DFT results

DFT-PBEsol predicts that Ba₂ZrGeO₆ [Fm3̄m] has an average volume per atom of 13.1 Å³/atom.
WC gives SrAg₂Al₂ [I4/mmm] (remark: without LO-TO splitting) a maximum zone-center phonon frequency (no LO-TO splitting) of 321 1/cm.
DFT-r2SCAN predicts that Rb2PdO2 [Cmc21] has a reciprocal of the direction-averaged inverse hole effective mass of 2.240 m₀.
DFT-HSE06 gives Al₃BN₂As₂ [P3m1] a formation energy from the elements of -0.55 eV/atom.